According to HSE06, aluminum substituting for zinc in mercury zinc sulfide (HgZnS<sub>2</sub>) (Cm, #8) (Wyck. 2a, frac. coords. 0.49 0 0.48) has a charge-state transition level (1+/0) referenced to the VBM of 1.52 eV and a charge-state transition level (1+/0) under the CBM of 0.00 eV.
At the r2SCAN+rVV10 with HSE06 band edges level, a sulfur vacancy in Ag<sub>2</sub>CdSnSe<sub>2</sub>S<sub>2</sub> (Fmm2, #42) (remark: further charges may be stable) shows a FWHM at room temperature of the luminescence from hole capture by a centre of charge +1 of 0.22 eV.